Calculated properties

| Compound | System | Functional | Remark | Adsorbate-modified work function [eV] |
|---|---|---|---|---|
| pristine W(110) | intact adsorbed GaEt3, coverage 0.88 per nm² | r2SCAN on r2SCAN+rVV10 geometries | at best metastable, as a reacted form is lower | 3.97 |
| pristine Ru(0001) | intact adsorbed Si(nPr)(OMe)3, coverage 0.63 per nm² | r2SCAN on r2SCAN+rVV10 geometries | - | 3.88 |
| bare TiN(100) | adsorbed product of the step InMe2* → InMe* + Me* (earlier: InMe3 dissociates at its bond to Me), coverage 0.86 per nm² | r2SCAN on r2SCAN+rVV10 geometries | the program warned about the relaxation's electronic state; the product may have lower forms | 3.46 |
| pristine Rh(111) | reacted TiI4 (split into I3Ti (on Rh) and I (on Rh)), coverage 1.01 per nm² | r2SCAN on r2SCAN+rVV10 geometries | other products may be lower | 4.30 |
| pristine Ta(110) | adsorbed product of the step HfCl4 → HfCl3* + Cl*, coverage 0.81 per nm² | r2SCAN on r2SCAN+rVV10 geometries | the product may have lower forms | 4.54 |
| clean C54-TiSi2(001) slab | intact adsorbed SiH3, coverage 0.64 per nm² | r2SCAN on r2SCAN+rVV10 geometries | the thin slab distorts; the surface is metastable, as it has a lower form | 3.94 |
| clean NiSi(010) (Pnma setting, b the shortest axis) | intact adsorbed Ta(NMe2)5, coverage 0.44 per nm² | r2SCAN on r2SCAN+rVV10 geometries | the thin slab distorts; the surface is metastable, as it has a lower form; at best metastable, as a reacted form is lower | 3.02 |
| Ir(111), with a quarter layer of O in fcc hollows (2×2) | intact adsorbed C2H2, coverage 0.98 per nm² | r2SCAN on r2SCAN+rVV10 geometries | a bond of the surface opens | 5.18 |
| bare NiAl(110) surface | intact adsorbed EtNH2, coverage 1.08 per nm² | r2SCAN on r2SCAN+rVV10 geometries | - | 3.59 |
| pristine Mo(110) | reacted AlH3(NMe3) (split into C3H11AlN (on Mo) and H (on Mo)), coverage 0.89 per nm² | r2SCAN on r2SCAN+rVV10 geometries | other products may be lower | 2.65 |
| pristine Co(0001) | reacted WOCl4 (split into Cl3OW (on Co) and Cl (on Co)), coverage 1.19 per nm² | r2SCAN on r2SCAN+rVV10 geometries | other products may be lower | 5.25 |
| pristine Ni(111) | adsorbed product of the step N2H4 → NHNH2* + H* (N2H4 dissociates at a bond to H), coverage 1.20 per nm² | r2SCAN on r2SCAN+rVV10 geometries | the product may have lower forms | 3.79 |
| clean, distorted cubic TaN(100) surface | reacted SF4 (split into S (on Ta) and 4 × F (on Ta)), coverage 0.65 per nm² | r2SCAN on r2SCAN+rVV10 geometries | the thin slab distorts; the surface is metastable, as it has a lower form; other products may be lower | 4.68 |